First-principles data

According to DFT-r2SCAN, Al3Ir2La (Cmcm) has a density of states N(E) averaged over approximately EF ± 0.4 eV of 0.438 states/eV per atom.